Calculations on Ta2VC3 (space group P-3m1) (-2.4% uniaxial strain along [0001]) with WC yield a DOS within ~0.2 eV of EF of 0.412 states/eV per atom. With PBE, we obtain for RuCoNiSi6 (space group P3m1, no. 156) (+1.5% biaxial strain in the (0001) plane, other dimensions held) a DOS within ~0.2 eV of EF of 0.391 states/eV per atom, a strain-induced change in total energy of 6.338 meV atom⁻¹ and a mean in-plane stress σ∥ (positive = tensile) of 4.731 GPa. Calculations on CuO (space group P4_2/mmc, no. 131) with revPBE yield a DOS within ~0.2 eV of EF of 0.550 states/eV per atom and a mean Fermi speed of 3.006 10⁵ m/s. With PBEsol, we obtain for HfNb3N4 (space group Imm2, no. 44) (+3% biaxial strain in the (100) plane) a DOS within ~0.2 eV of EF of 0.352 states/eV per atom, a strain-induced change in total energy of 37.11 meV atom⁻¹ and a mean in-plane stress σ∥ (positive = tensile) of 17.97 GPa. With PBEsol, we obtain for TaC (space group F-43m, no. 216) a DOS within ~0.2 eV of EF of 0.356 states/eV per atom and a mean Fermi speed of 7.016 10⁵ m/s. Calculations on a sheet of MoSeTe (+1.5% biaxial strain in its plane) with WC (remark: doubtful) yield a DOS within ~0.2 eV of EF of 0.218 states/eV per atom. Calculations on Nb2VRe (space group P2/m, no. 10) (-1% uniaxial strain along [010]) with PBE yield a DOS within ~0.2 eV of EF of 0.727 states/eV per atom and a mean Fermi speed of 5.297 10⁵ m/s. With PBEsol, we obtain for Cu4InBi (space group P-6m2) a DOS within ~0.2 eV of EF of 0.319 states/eV per atom. Calculations on HfTiN2 (space group P4/mmm, no. 123) (at 10 GPa) with PBE yield a DOS within ~0.2 eV of EF of 0.377 states/eV per atom and a mean Fermi speed of 7.905 10⁵ m/s. Calculations on B20 PtAl (space group P213) with TPSS yield a DOS within ~0.2 eV of EF of 0.220 states/eV per atom. With PBEsol, we obtain for RuNbO4 (space group Cmmm) (-1.2% uniaxial strain along [010]) a DOS within ~0.2 eV of EF of 0.658 states/eV per atom, a strain-induced change in total energy of 1.995 meV atom⁻¹ and an axial stress under uniaxial loading (tensile positive) of -4.818 GPa. With LDA+U, we obtain for Ba2FeNbO6 (space group P4/mmm, no. 123) (+1.5% biaxial strain in the (001) plane) (remark: not the ground state) a DOS within ~0.2 eV of EF of 0.048 states/eV per atom, a spin polarization near the Fermi level of 47.98 %, a highest spin moment of any atom of 4.234 μ_B, a strain-induced change in total energy of 6.005 meV atom⁻¹ and a mean in-plane stress σ∥ (positive = tensile) of 5.022 GPa.